Crystal & System & Theory & Alloy formation energy referenced to the corresponding SiP and SiAs sheets [meV per atom] \\
\hline
Si₆As₅P & 2D sheet & LDA & 2.299 \\